Simulation summary

We ran LDA on anatase TiO2 co-doped with 1 In and 1 P on Ti sites per 16 formula units (lowest-energy configuration found, zero stress, SG Pm, ideal anatase axes a ≤ b, single-domain, 0 K, strain held fixed) (remark: the same calculation in r2SCAN+rVV10 missed its lab check; the cell is polar, so this may be a frozen ferroelectric's response) and found that its average static dielectric constant is 61.3, its a-axis static dielectric constant is 59.4, its zero-frequency dielectric constant for E ∥ b is 102 and its static dielectric tensor component εcc is 22.2.
When polar orthorhombic (Pca2_1) HfO2, Mg on 3.12% of cation sites, compensating O vacancies on 1.56% of O sites, uncompensated O vacancies on 1.56% of O sites (zero stress, one Hf31MgO62 special quasirandom structure (SQS)) is calculated with r2SCAN+rVV10 (remark: not checked against measurements), the direction-averaged clamped-strain static permittivity is 20.9, the mean high-frequency relative permittivity is 4.82, the ε11^S (static, a = long axis) is 18.4, the static dielectric tensor component ε22 at constant strain is 22.3 and the static dielectric constant along the polar c axis at fixed strain is 21.9.
When polar o-Hf0.5Zr0.5O2 co-doped on the cation sublattice with Ge (6.25%) and Ce (6.25%) (zero stress, one Hf14Zr14Ge2Ce2O64 special quasirandom structure (SQS)) is calculated with LDA, the direction-averaged clamped-strain static permittivity is 25.5, the ε11^S (static, a = long axis) is 20.8, the static dielectric tensor component ε22 at constant strain is 27.1 and the static dielectric constant along the polar c axis at fixed strain is 28.7.
When tetragonal (P42/nmc) Hf0.5Zr0.5O2 with Sr on 6.25% of the cation sites and compensating vacancies on 3.12% of the O sites (clamped to the polar phase's (001) plane at +2% biaxial strain, in its own lowest orientation, one quasi-random Hf15Zr15Sr2O62 cell) is calculated with r2SCAN (remark: the same calculation in r2SCAN+rVV10 missed its lab check; the tetragonal cell is distorted, and is tetragonal only on average), the direction-averaged clamped-strain static permittivity is 32.2, the zero-frequency out-of-plane permittivity, strain-clamped, with in-plane fourfold axis is 38.4, the ε_min^S (static, smallest principal value) is 23.1, the intermediate principal static κ at fixed strain is 32.3 and the highest principal static k value at fixed strain is 41.1.
When Ba-alloyed rock-salt CaO containing 1 Ba in place of Ca per 16 formula units (stress-free, space group Im-3m, pseudocubic axes a ≤ b ≤ c, single domain at 0 K and fixed strain) is calculated with LDA (remark: the same calculation in r2SCAN+rVV10 missed its lab check), the average static dielectric constant is 18.9, the a-axis static dielectric constant is 18.9, the zero-frequency dielectric constant for E ∥ b is 18.9 and the static dielectric tensor component εcc is 18.9.
We ran r2SCAN+rVV10 on Hf0.5Zr0.5O2:Ho (18.8 cat%) in the monoclinic P21/c phase with compensating V_O on 4.69% of sites (zero stress, one Hf13Zr13Ho6O61 special quasirandom structure (SQS)) and found that its direction-averaged clamped-strain static permittivity is 17.6, its ε_min^S (static, smallest principal value) is 15.6, its intermediate principal static κ at fixed strain is 18.1 and its highest principal static k value at fixed strain is 19.1.
When polar orthorhombic (Pca21) ZrO2 with Ho on 6.25% of the cation sites and compensating vacancies on 1.56% of the O sites (zero stress, one Zr30Ho2O63 special quasirandom structure (SQS)) is calculated with PBEsol, the direction-averaged clamped-strain static permittivity is 26.5, the ε11^S (static, a = long axis) is 22.4, the static dielectric tensor component ε22 at constant strain is 28.3 and the static dielectric constant along the polar c axis at fixed strain is 29.0.
We ran r2SCAN on Ba/Ta co-substituted HfO2 (monoclinic, P21/c) with cation fractions of 3.12% and 6.25%, respectively (zero stress, one Hf29Ta2BaO64 special quasirandom structure (SQS)) and found that its direction-averaged clamped-strain static permittivity is 19.2, its ε_min^S (static, smallest principal value) is 15.4, its intermediate principal static κ at fixed strain is 20.2 and its highest principal static k value at fixed strain is 21.8.
We ran PBEsol on europium-doped tetragonal Hf0.5Zr0.5O2 (space group P42/nmc) with Eu on 12.5% of its cation sites and compensating vacancies on 3.12% of its O sites (zero stress, one Hf14Zr14Eu4O62 special quasirandom structure (SQS)) (remark: the same calculation in r2SCAN+rVV10 missed its lab check; the tetragonal cell is distorted, and is tetragonal only on average; nearer to cubic than to tetragonal) and found that its direction-averaged clamped-strain static permittivity is 32.6, its ε_min^S (static, smallest principal value) is 27.3, its intermediate principal static κ at fixed strain is 33.0 and its highest principal static k value at fixed strain is 37.5.
We ran LDA on polar orthorhombic (Pca21) HfO2 with Ba on 6.25% of the cation sites and compensating vacancies on 3.12% of the O sites ((111) film, εxx = εyy = +2%, single SQS cell (Hf30Ba2O62)) (remark: not checked against measurements) and found that its direction-averaged clamped-strain static permittivity is 28.0, its through-thickness static dielectric constant at fixed strain is 25.7, its mean high-frequency relative permittivity is 5.09, its ε11^S (static, a = long axis) is 22.0, its static dielectric tensor component ε22 at constant strain is 26.8 and its static dielectric constant along the polar c axis at fixed strain is 35.2.
We ran PBEsol on monoclinic (P21/c) Hf0.25Zr0.75O2 with Si on 3.12% of the cation sites (stress-free, one quasi-random Zr24Hf7SiO64 cell) and found that its direction-averaged clamped-strain static permittivity is 19.5, its ε_min^S (static, smallest principal value) is 16.4, its intermediate principal static κ at fixed strain is 20.1 and its highest principal static k value at fixed strain is 22.1.
We ran r2SCAN on polar o-Hf0.5Zr0.5O2 co-doped on the cation sublattice with Sc (12.5%) and Mo (6.25%) (zero stress, one Hf13Zr13Sc4Mo2O64 special quasirandom structure (SQS)) and found that its direction-averaged clamped-strain static permittivity is 25.5, its ε11^S (static, a = long axis) is 20.6, its static dielectric tensor component ε22 at constant strain is 27.9 and its static dielectric constant along the polar c axis at fixed strain is 28.1.
When Ba- and O-deficient BaZrO3 perovskite (1 V_Ba and 1 V_O in 8 formula units) (putative ground state (lowest found), stress-free, Amm2, pseudocubic a ≤ b ≤ c, single domain at 0 K, constant-strain (clamped) response) is calculated with r2SCAN+rVV10 with PBEsol's Born charges and ε∞ (remark: this method missed its lab check), the average static dielectric constant is 34.8, the a-axis static dielectric constant is 34.1, the zero-frequency dielectric constant for E ∥ b is 34.1 and the static dielectric tensor component εcc is 36.2.
When the tetragonal P42/nmc phase of Hf0.5Zr0.5O2 with Sr on 3.12% of the cation sublattice, 1.56% of O sites vacant for charge compensation and a further 3.12% vacant without compensation (zero stress, one Zr16Hf15SrO61 special quasirandom structure (SQS)) is calculated with r2SCAN+rVV10 (remark: this method missed its lab check; the tetragonal cell is distorted, and is tetragonal only on average), the direction-averaged clamped-strain static permittivity is 32.8, the ε_min^S (static, smallest principal value) is 26.2, the intermediate principal static κ at fixed strain is 33.5 and the highest principal static k value at fixed strain is 38.5.
When the 8-formula-unit SrHfO3 perovskite supercell with 1 Ge substituted for Hf (monodomain R-3 crystal, stress-free lattice, a ≤ b ≤ c in the pseudocubic frame, fixed-strain values at 0 K) is calculated with r2SCAN+rVV10 with PBEsol's Born charges and ε∞ (remark: this method missed its lab check; functionals give different space groups), the average static dielectric constant is 31.1, the a-axis static dielectric constant is 31.1, the zero-frequency dielectric constant for E ∥ b is 31.1 and the static dielectric tensor component εcc is 31.1.
When tetragonal (P42/nmc) HfO2 with N on 1.56% and H on 1.56% of the anion sites (σ = 0, Hf32O62NH supercell) is calculated with r2SCAN (remark: the same calculation in r2SCAN+rVV10 missed its lab check; functionals disagree widely), the direction-averaged clamped-strain static permittivity is 114.7, the ε_min^S (static, smallest principal value) is 17.9, the intermediate principal static κ at fixed strain is 129.4 and the highest principal static k value at fixed strain is 196.7.
When Ca-alloyed rock-salt BaO containing 2 Ca in place of Ba per 16 formula units (one quasi-random cell, stress-free, space group Fmm2, pseudocubic axes a ≤ b ≤ c, single domain at 0 K and fixed strain) is calculated with LDA (remark: the same calculation in r2SCAN+rVV10 missed its lab check; a very soft mode makes the permittivity uncertain along one axis; functionals disagree on whether it's polar; the cell is polar, so this may be a frozen ferroelectric's response), the average static dielectric constant is 133, the a-axis static dielectric constant is 181, the zero-frequency dielectric constant for E ∥ b is 181 and the static dielectric tensor component εcc is 35.9.
We ran LDA on Hf0.5Zr0.5O2:Ag (6.25 cat%) in the monoclinic P21/c phase with compensating V_O on 4.69% of sites (zero stress, one Hf15Zr15Ag2O61 special quasirandom structure (SQS)) and found that its direction-averaged clamped-strain static permittivity is 17.8, its ε_min^S (static, smallest principal value) is 15.1, its intermediate principal static κ at fixed strain is 18.6 and its highest principal static k value at fixed strain is 19.6.
We ran PBEsol on N/F-substituted SrZrO3 in the perovskite structure (1 O-site N and 1 O-site F per 8 f.u.) (most stable configuration found, fully relaxed, P1 symmetry, pseudocubic a ≤ b ≤ c, clamped single-domain values at 0 K) (remark: the same calculation in r2SCAN+rVV10 missed its lab check; the cell is polar, so this may be a frozen ferroelectric's response) and found that its average static dielectric constant is 35.6, its a-axis static dielectric constant is 36.5, its zero-frequency dielectric constant for E ∥ b is 34.1 and its static dielectric tensor component εcc is 36.1.
When polar orthorhombic (Pca21) HfO2 with Ca on 3.12% of the cation sites and W on 3.12% of the cation sites (stress-free, one quasi-random Hf30CaWO64 cell) is calculated with r2SCAN+rVV10, the direction-averaged clamped-strain static permittivity is 21.7, the ε11^S (static, a = long axis) is 19.4, the static dielectric tensor component ε22 at constant strain is 23.4 and the static dielectric constant along the polar c axis at fixed strain is 22.3.
When tetragonal (P42/nmc) Hf0.5Zr0.5O2 with K on 6.25% of the cation sites and compensating vacancies on 4.69% of the O sites (stress-free, one quasi-random Hf15Zr15K2O61 cell) is calculated with r2SCAN (remark: the same calculation in r2SCAN+rVV10 missed its lab check; the tetragonal cell is distorted, and is tetragonal only on average), the direction-averaged clamped-strain static permittivity is 29.1, the ε_min^S (static, smallest principal value) is 24.0, the intermediate principal static κ at fixed strain is 28.1 and the highest principal static k value at fixed strain is 35.1.
We ran PBEsol on monoclinic (P21/c) Hf0.5Zr0.5O2 with Sr on 6.25% of the cation sites and W on 6.25% of the cation sites (stress-free, one quasi-random Hf14Zr14Sr2W2O64 cell) and found that its direction-averaged clamped-strain static permittivity is 21.5, its ε_min^S (static, smallest principal value) is 17.5, its intermediate principal static κ at fixed strain is 22.6 and its highest principal static k value at fixed strain is 24.5.
We ran LDA on ZrO2 in the polar orthorhombic Pca2_1 structure with Se substituted on 3.12% of the anion sites (σ = 0, Zr32O62Se2 supercell) and found that its direction-averaged clamped-strain static permittivity is 27.7, its ε11^S (static, a = long axis) is 23.0, its static dielectric tensor component ε22 at constant strain is 27.6 and its static dielectric constant along the polar c axis at fixed strain is 32.3.
When polar orthorhombic (Pca21) HfO2 with Ga on 9.38% of the cation sites and V on 9.38% of the cation sites (stress-free, one quasi-random Hf26Ga3V3O64 cell) is calculated with PBEsol, the direction-averaged clamped-strain static permittivity is 31.3, the ε11^S (static, a = long axis) is 29.3, the static dielectric tensor component ε22 at constant strain is 31.2 and the static dielectric constant along the polar c axis at fixed strain is 33.3.